Task: estimate the r²SCAN result for an In atom (with a share of the trapped electrons; neighbours O at 2.15, 2.15, 2.15 and 2.47 Å; nearest metal In at 2.75 Å; 2.03 Å from the defect) at an O vacancy (charge 0; the missing O was bonded to 2 In and 1 Ga; nearest metals In at 1.5 Å, In at 2.0 Å, Ga at 2.9 Å, Ga at 3.2 Å and In at 3.2 Å) in low-density a-InGaZnO4 (ρ = 5.53 g/cm³) (remark: such values missed their lab check, which had only other elements; a learned potential made the glass).
Answer: nuclear quadrupole interaction constant C_Q(¹¹⁵In) -281 MHz and asymmetry ηQ of the quadrupole coupling tensor 0.65